[DFT (PBE)] KTiHf₂O₆ in Fm3̄m: density of states within about 0.2 eV of the Fermi level = 0.351 states/eV per atom, spin polarisation near the Fermi level = 94.64 %, shear modulus (Hill average) = 80.90 GPa, Young's modulus (Hill average) = 207.3 GPa, elastic constant C11 = 344.4 GPa, elastic constant C12 = 64.41 GPa